First-principles data

According to r2SCAN on r2SCAN+rVV10 geometries, an N atom (bonded to 3 C, and to Si of the surface) of intact adsorbed NMe3 on amorphous SiO2 with 4.1 F per nm² (coverage 0.69 per nm²) (remark: one small patch, and a learned potential made the glass; the surface is metastable, as it has a lower form) has a ground-state partial charge on N from Bader analysis of -1.21 e, a Bader charge of N with the core hole (hole charge included) of -1.17 e and a core-hole-induced increase in the adsorbate's Bader electron count (overestimates CT) of 0.12.
According to r2SCAN, a pair made of a vacancy on the N sublattice and Al-site Ca in AlN (charge -2, atom: N with 3 Al at 1.82 to 1.84 Å and 1 Ca at 2.23 Å, 2.2 Å from the defect) (remark: the vacancy's electrons may be shared out unevenly) has a ground-state q_Bader(N) of -2.32 e and a shift in the QTAIM atomic charge of N from its value in the defect-free crystal of 0.08 e.
According to r2SCAN on r2SCAN+rVV10 geometries, an N atom (in C4H13AlN; bonded to 3 C and Al) of the adsorbed product of the step O-H* + AlH3(NEtMe2) → O-AlH2(NEtMe2)* + H2 on hydroxylated α-Al₂O₃(0001) slab carrying 15.3 bridging OH groups per square nanometer of surface (0.73 nm⁻² coverage) (remark: the product may have lower forms) has a ground-state partial charge on N from Bader analysis of -1.21 e, a Bader charge of N with the core hole (hole charge included) of -1.18 e and a core-hole-induced increase in the adsorbate's Bader electron count (overestimates CT) of 0.10.
According to r2SCAN, a pair made of H in an interstitial position and Ga-site Be in GaN (net charge 0 e) has a QTAIM charge of a single N atom 3.8 Å away from the defect centre of -1.61 e.
According to r2SCAN on r2SCAN+rVV10 geometries, a surface N atom (bonded to 5 Ti, and to Ni of the adsorbate; 0.1 Å below the adsorbate-free surface's top heavy atom) beside reacted NiCp2 (split into C5H5Ni (on N) and C5H5 (on Ti)) on bare (100) face of TiN (0.86 nm⁻² coverage) (remark: other products may be lower) has a ground-state partial charge on N from Bader analysis of -1.68 e and a Bader charge of N with the core hole (hole charge included) of -1.43 e.
According to r2SCAN on r2SCAN+rVV10 geometries, a surface N atom (bonded to 3 Si, and to Si of the adsorbate; 1.5 Å below the adsorbate-free surface's top heavy atom) beside the adsorbed product of the step SiCl3* → SiCl2* + Cl* (earlier: Si2Cl6 dissociates at its bond to SiCl3; SiCl3 = trichlorosilyl) on clean β-Si₃N₄(0001) surface (0.67 nm⁻² coverage) (remark: the surface is metastable, as it has a lower form; the product may have lower forms) has a ground-state partial charge on N from Bader analysis of -2.31 e and a Bader charge of N with the core hole (hole charge included) of -1.76 e.
At the r2SCAN level, a vacancy on the N sublattice in Si₂N₂O [Cmc2₁, no. 36] (charge +3, atom: N with 4 Si at 1.79 to 2.04 Å, 4.5 Å from the defect) (remark: metastable, as the same atoms form a lower defect; a lower, rearranged state exists) shows a ground-state q_Bader(N) of -2.30 e and a shift in the QTAIM atomic charge of N from its value in the defect-free crystal of 0.01 e.
According to r2SCAN on r2SCAN+rVV10 geometries, an N atom (in C2H6N; bonded to 2 C, and to Hf of the surface) of the adsorbed product of the step Zr(NMe2)4 → Zr(NMe2)3* + NMe2* on clean (1̄11) face of HfO₂ in the monoclinic phase (0.76 nm⁻² coverage) (remark: the product may have lower forms) has a ground-state partial charge on N from Bader analysis of -1.27 e, a Bader charge of N with the core hole (hole charge included) of -1.19 e and a core-hole-induced increase in the adsorbate's Bader electron count (overestimates CT) of 0.28.
At the r2SCAN on r2SCAN+rVV10 geometries level, an N atom (bonded to 3 C, and to Zr of the surface) of intact adsorbed NMe3 on hydroxylated m-ZrO₂(1̄11) at a bridging OH coverage of 4.5 nm⁻² (0.75 nm⁻² coverage) shows a ground-state partial charge on N from Bader analysis of -1.15 e, a Bader charge of N with the core hole (hole charge included) of -1.15 e and a core-hole-induced increase in the adsorbate's Bader electron count (overestimates CT) of 0.14.